Calculated properties

SevenNet-0 (machine-learned potential) predicts that Cd1 Mg4 S4 Se1 (I-4m2, #119) has a C44 of 27.44 GPa, a Poisson's ratio (Voigt–Reuss–Hill average) of 0.335, a polycrystalline longitudinal sound velocity of 5.232 km/s, a transverse wave speed c_T in a polycrystalline solid of 2.605 km/s and a Debye temperature from elastic constants of 299.8 K.

SevenNet-l3i5 (machine-learned potential) gives Ni1 Rh1 Ta1 Zn1 (I-4m2, #119) (remark: doubtful: it relaxed to a cell whose proportions differ from the given one's by over 8%) a C44 of 62.75 GPa and a Poisson's ratio (Voigt–Reuss–Hill average) of 0.416.

PET-OMAD-S (machine-learned potential) predicts that I1 Mg1 Na1 Te1 (P3m1, #156) has a C44 of 6.41 GPa, a Poisson's ratio (Voigt–Reuss–Hill average) of 0.315, a polycrystalline longitudinal sound velocity of 3.016 km/s, a transverse wave speed c_T in a polycrystalline solid of 1.567 km/s and a Debye temperature from elastic constants of 162.6 K.

PET-OMAD-S (machine-learned potential) predicts that Cu1 P1 Sn1 (P-62m, #189) has a C44 of 19.61 GPa, a Poisson's ratio (Voigt–Reuss–Hill average) of 0.406, a polycrystalline longitudinal sound velocity of 4.070 km/s, a transverse wave speed c_T in a polycrystalline solid of 1.623 km/s and a Debye temperature from elastic constants of 212.0 K.

MACE-MPA-0 (machine-learned potential) predicts that Ag1 Au3 Ni2 (P4/mmm, #123) has a C44 of 61.61 GPa, a Poisson's ratio (Voigt–Reuss–Hill average) of 0.367, a polycrystalline longitudinal sound velocity of 3.560 km/s, a transverse wave speed c_T in a polycrystalline solid of 1.631 km/s and a Debye temperature from elastic constants of 218.9 K.

PET-OMat-S (machine-learned potential) predicts that Cu1 Te1 Y2 (R3m, #160) has a C44 of 40.33 GPa, a Poisson's ratio (Voigt–Reuss–Hill average) of 0.315, a polycrystalline longitudinal sound velocity of 3.994 km/s, a transverse wave speed c_T in a polycrystalline solid of 2.076 km/s and a Debye temperature from elastic constants of 231.1 K.

PET-OMat-S (machine-learned potential) gives Hf1 Si1 Ti1 (P-62m, #189) a C44 of 96.87 GPa, a Poisson's ratio (Voigt–Reuss–Hill average) of 0.272, a polycrystalline longitudinal sound velocity of 5.387 km/s, a transverse wave speed c_T in a polycrystalline solid of 3.017 km/s and a Debye temperature from elastic constants of 386.7 K.

PET-OMAD-S (machine-learned potential) gives P2 Ru2 Sr1 (I4/mmm, #139) a C44 of 40.61 GPa, a Poisson's ratio (Voigt–Reuss–Hill average) of 0.234, a polycrystalline longitudinal sound velocity of 4.972 km/s, a transverse wave speed c_T in a polycrystalline solid of 2.929 km/s and a Debye temperature from elastic constants of 370.9 K.

GFN1-xTB (tight binding) gives Al4 As2 N1 P1 (P-42m, #111) a C44 of 32.22 GPa, a Poisson's ratio (Voigt–Reuss–Hill average) of 0.323, a calculated Vickers hardness (empirical relation) of 4.389 GPa, a polycrystalline longitudinal sound velocity of 5.781 km/s, a transverse wave speed c_T in a polycrystalline solid of 2.955 km/s and a Debye temperature from elastic constants of 370.2 K.

PET-OMAD-S (machine-learned potential) predicts that B2 C2 Sr1 (I4/mcm, #140) has a C44 of 57.02 GPa, a Poisson's ratio (Voigt–Reuss–Hill average) of 0.215, a polycrystalline longitudinal sound velocity of 8.230 km/s, a transverse wave speed c_T in a polycrystalline solid of 4.961 km/s and a Debye temperature from elastic constants of 721.7 K.

PET-MAD-S 1.6 (machine-learned potential) gives Sn4SSeTe2 (R-3m) a C44 of 35.94 GPa, a Poisson's ratio (Voigt–Reuss–Hill average) of 0.269, a polycrystalline longitudinal sound velocity of 3.550 km/s, a transverse wave speed c_T in a polycrystalline solid of 1.997 km/s and a Debye temperature from elastic constants of 214.9 K.

PET-OMat-S (machine-learned potential) predicts that BaLaPd2P2 (P-3m1) has a C44 of 27.39 GPa, a Poisson's ratio (Voigt–Reuss–Hill average) of 0.337, a polycrystalline longitudinal sound velocity of 4.178 km/s, a transverse wave speed c_T in a polycrystalline solid of 2.074 km/s and a Debye temperature from elastic constants of 243.4 K.

PET-MAD-S 1.6 (machine-learned potential) predicts that In4 Sc3 Si2 (P-62m, #189) has a C44 of 16.54 GPa, a Poisson's ratio (Voigt–Reuss–Hill average) of 0.378, a polycrystalline longitudinal sound velocity of 4.215 km/s, a transverse wave speed c_T in a polycrystalline solid of 1.868 km/s and a Debye temperature from elastic constants of 226.7 K.

PET-OMAD-S (machine-learned potential) gives Al5 N3 P2 (R-3m, #166) a C44 of 116.4 GPa, a Poisson's ratio (Voigt–Reuss–Hill average) of 0.295, a polycrystalline longitudinal sound velocity of 8.771 km/s, a transverse wave speed c_T in a polycrystalline solid of 4.731 km/s and a Debye temperature from elastic constants of 709.0 K.

PET-MAD-S 1.6 (machine-learned potential) gives In1 Ru3 Ta2 (P4/mmm, #123) a C44 of 78.24 GPa, a Poisson's ratio (Voigt–Reuss–Hill average) of 0.322, a polycrystalline longitudinal sound velocity of 4.464 km/s, a transverse wave speed c_T in a polycrystalline solid of 2.288 km/s and a Debye temperature from elastic constants of 301.3 K.

PET-OMAD-S (machine-learned potential) gives Cu3 Nb1 (I4/mmm, #139) a C44 of 85.79 GPa, a Poisson's ratio (Voigt–Reuss–Hill average) of 0.385, a polycrystalline longitudinal sound velocity of 4.928 km/s, a transverse wave speed c_T in a polycrystalline solid of 2.133 km/s and a Debye temperature from elastic constants of 305.4 K.

PET-OMAD-S (machine-learned potential) predicts that Be1 Hg2 Se5 Zn2 (I-4m2, #119) has a C44 of 32.73 GPa, a Poisson's ratio (Voigt–Reuss–Hill average) of 0.324, a polycrystalline longitudinal sound velocity of 3.714 km/s, a transverse wave speed c_T in a polycrystalline solid of 1.894 km/s and a Debye temperature from elastic constants of 220.7 K.

PET-OMat-S+D3(BJ) (machine-learned potential) gives Ga1 P1 Si1 Te1 (P3m1, #156) a C44 of 22.48 GPa and a Poisson's ratio (Voigt–Reuss–Hill average) of 0.204.

PET-OMat-S (machine-learned potential) gives C5 V1 W4 (P-6m2, #187) a C44 of 205.4 GPa, a Poisson's ratio (Voigt–Reuss–Hill average) of 0.230, a polycrystalline longitudinal sound velocity of 7.030 km/s, a transverse wave speed c_T in a polycrystalline solid of 4.163 km/s and a Debye temperature from elastic constants of 630.3 K.

PET-OMAD-S (machine-learned potential) predicts that In1 Ir2 Sc3 (P4/mmm, #123) has a C44 of 68.32 GPa, a Poisson's ratio (Voigt–Reuss–Hill average) of 0.283, a polycrystalline longitudinal sound velocity of 4.253 km/s, a transverse wave speed c_T in a polycrystalline solid of 2.340 km/s and a Debye temperature from elastic constants of 295.6 K.

PET-OMat-S (machine-learned potential) gives K2 Li1 Na1 S2 (P-4m2, #115) a C44 of 12.71 GPa, a Poisson's ratio (Voigt–Reuss–Hill average) of 0.270, a polycrystalline longitudinal sound velocity of 4.717 km/s, a transverse wave speed c_T in a polycrystalline solid of 2.648 km/s and a Debye temperature from elastic constants of 302.2 K.

DFT (PBEsol) predicts that Au3 Se4 Ta1 (P-43m, #215) has a C44 of 14.17 GPa, a Poisson's ratio (Voigt–Reuss–Hill average) of 0.284, a polycrystalline longitudinal sound velocity of 2.663 km/s, a transverse wave speed c_T in a polycrystalline solid of 1.463 km/s and a Debye temperature from elastic constants of 161.5 K.

DFT (PBEsol) gives LiScAuAl (F-43m) a C44 of 90.32 GPa, a Poisson's ratio (Voigt–Reuss–Hill average) of 0.240, a polycrystalline longitudinal sound velocity of 5.080 km/s, a transverse wave speed c_T in a polycrystalline solid of 2.972 km/s and a Debye temperature from elastic constants of 388.3 K.

PET-OMAD-S (machine-learned potential) gives Al3 Nb1 Zn2 (P4/mmm, #123) a C44 of 8.92 GPa and a Poisson's ratio (Voigt–Reuss–Hill average) of 0.384.

PET-OMAD-S (machine-learned potential) gives Hf4 Sc1 (I4/m, #87) a C44 of 56.19 GPa, a largest normal-mode wavenumber at the simulation cell's Brillouin-zone center of 193.0 1/cm, a Poisson's ratio (Voigt–Reuss–Hill average) of 0.341, a polycrystalline longitudinal sound velocity of 3.571 km/s, a transverse wave speed c_T in a polycrystalline solid of 1.753 km/s and a Debye temperature from elastic constants of 210.1 K.

EAM (force field) predicts that ordered TaW0.5Mo0.5 (P4/mmm, #123) has a C44 of 108.7 GPa, a Poisson's ratio (Voigt–Reuss–Hill average) of 0.318, a polycrystalline longitudinal sound velocity of 4.727 km/s, a transverse wave speed c_T in a polycrystalline solid of 2.440 km/s and a Debye temperature from elastic constants of 317.9 K.

MACE-MPA-0 (machine-learned potential) gives LaIrCoO6 (P312) a C44 of 42.00 GPa, a Poisson's ratio (Voigt–Reuss–Hill average) of 0.356, a polycrystalline longitudinal sound velocity of 4.947 km/s, a transverse wave speed c_T in a polycrystalline solid of 2.341 km/s and a Debye temperature from elastic constants of 332.5 K.

PET-OMat-S (machine-learned potential) predicts that In6PAs3Sb2 (P-4m2) has a C44 of 29.42 GPa, a Poisson's ratio (Voigt–Reuss–Hill average) of 0.283, a calculated Vickers hardness (empirical relation) of 3.388 GPa, a polycrystalline longitudinal sound velocity of 3.758 km/s, a transverse wave speed c_T in a polycrystalline solid of 2.067 km/s and a Debye temperature from elastic constants of 217.6 K.

PET-MAD-S 1.6 (machine-learned potential) gives Ga1 In1 Mo2 O8 (P-3m1, #164) a C44 of 17.99 GPa, a Poisson's ratio (Voigt–Reuss–Hill average) of 0.256, a polycrystalline longitudinal sound velocity of 4.116 km/s, a transverse wave speed c_T in a polycrystalline solid of 2.357 km/s and a Debye temperature from elastic constants of 304.6 K.

hybrid DFT (HSE06) gives Cd1 Fe2 Y3 (P4/mmm, #123) (remark: doubtful) a C44 of 47.15 GPa, a Poisson's ratio (Voigt–Reuss–Hill average) of 0.251, a polycrystalline longitudinal sound velocity of 4.301 km/s, a transverse wave speed c_T in a polycrystalline solid of 2.479 km/s and a Debye temperature from elastic constants of 283.8 K.

PET-OMat-S (machine-learned potential) predicts that Ca1 Ir2 Nb1 Ti1 (I-4m2, #119) has a C44 of 35.08 GPa, a Poisson's ratio (Voigt–Reuss–Hill average) of 0.371, a polycrystalline longitudinal sound velocity of 4.463 km/s, a transverse wave speed c_T in a polycrystalline solid of 2.018 km/s and a Debye temperature from elastic constants of 248.2 K.

DFT (PBEsol) predicts that stannite Cu2CdSnS4 (I-42m) has a C44 of 33.95 GPa, a Poisson's ratio (Voigt–Reuss–Hill average) of 0.348, a polycrystalline longitudinal sound velocity of 4.718 km/s, a transverse wave speed c_T in a polycrystalline solid of 2.276 km/s and a Debye temperature from elastic constants of 277.1 K.